DFT results

Ag2HgBr2I2 in C2, no. 5, point defect Cu_Ag (site 1 of 2), 1 of 10 replaced by PET-OMAD-S (machine-learned potential) -> substitution energy E_sub 0.10 eV
Co2AuSn in Pmmm, under +1% of biaxial strain in the (100) plane ({110} on the underlying tetragonal axes) by GGA-PBEsol -> D(E) averaged from about 0.4 eV below to about 0.4 eV above EF 1.059 states/eV per atom, DOS spin polarization near EF -46.31 %, largest local spin magnetic moment μ_spin 0.671 μB
Cu4Hg2PbGeS6Se2 in Cm by HSE -> calculated energy gap 0.30 eV
GdAuSn(10-10) in P63mc, no. 186, film thickness 12.1 Å by GGA-PBEsol -> surface energy per unit area 1.43 J/m2
CoNi5 in P4/mmm, no. 123 by MS1 -> calculated energy gap 0.00 eV
Fe2CoPdNi2 in C2/m by MACE-MPA-0 (machine-learned potential) -> G_VRH 65.53 GPa, modulus of elasticity (Hill average) 173.8 GPa, Voigt-Reuss-Hill Poisson ratio ν_VRH 0.326, longitudinal sound speed in the polycrystalline material 5.326 km s⁻¹, aggregate shear-wave velocity VS 2.707 km s⁻¹, θD^el 392.3 K
TiRuFeAl in F-43m, (110) surface, 6.3 Å film by DFT-LDA -> net magnetic moment μ 0.26 μB per atom
MgCdZnTe3(010) in Imm2, no. 44, film thickness 11.2 Å by HSE -> calculated minimum vertical band gap 2.536 eV
CsAc2F7 in Cmmm, no. 65 by PET-MAD-S 1.6 (machine-learned potential) (remark: without LO-TO splitting) -> top zone-centre optical mode 438 cm⁻¹
Cd2ZnS3 in P63mc, no. 186 by GW (G0W0@PBEsol) -> calculated max. energy gap near EF 2.107 eV, calculated HOMO-LUMO energy gap ΔEHL 2.107 eV
ZrIBr2 in Cmcm by SCAN+rVV10 -> formation energy per atom -1.63 eV atom⁻¹
TmFe4Si2 in P42/mnm, no. 136 by HSEsol -> D(E) averaged from about 0.4 eV below to about 0.4 eV above EF 0.388 states/eV per atom, DOS spin polarization near EF -19.52 %, largest local spin magnetic moment μ_spin 2.733 μB
LiNbO3-type magnesium titanium trioxide, point defect Cr_Ti, 1 of 8 replaced by r²SCAN (remark: doubtful: differences from other cells or methods may come from unequal k-meshes, smearings or other settings) -> largest local spin magnetic moment μ_spin 1.724 μB
Ti3Ru4Al in Pmmm, neutral Ti vacancy (14-fold site), 32-atom cell by r²SCAN -> D(E) averaged from about 0.4 eV below to about 0.4 eV above EF 0.538 states/eV per atom
Sr2Cu4SnGe3 in P-4m2, neutral Cu vacancy (site 2 of 3), 30-atom cell by HSE -> D(E) averaged from about 0.4 eV below to about 0.4 eV above EF 0.374 states/eV per atom
mitrofanovite Pt3Te4 in R-3m, no. 166, point defect Rh_Pt (next to 3 Pt and 3 Te), dopant: Rh, 16.7% by r²SCAN -> D(E) averaged from about 0.4 eV below to about 0.4 eV above EF 0.364 states/eV per atom